{"formula": "Hf5Fe4Au", "sg": "P4/mmm", "xc": "DFT-r2SCAN", "elastic stiffness coefficient c33 [GPa]": 287.7, "elastic stiffness coefficient c44 [GPa]": 71.07, "Poisson's ratio ν_H in the Hill approximation": 0.301, "polycrystalline longitudinal sound velocity [km s⁻¹]": 4.541, "transverse sound velocity v_t of the polycrystalline aggregate [km s⁻¹]": 2.421, "θ_D from the mean sound velocity [K]": 319.3}
{"formula": "SrAgIn", "sg": "P-62m", "xc": "DFT-PBEsol", "elastic stiffness coefficient c33 [GPa]": 70.67, "elastic stiffness coefficient c44 [GPa]": 29.84, "Poisson's ratio ν_H in the Hill approximation": 0.282, "polycrystalline longitudinal sound velocity [km s⁻¹]": 3.403, "transverse sound velocity v_t of the polycrystalline aggregate [km s⁻¹]": 1.875, "θ_D from the mean sound velocity [K]": 209.7}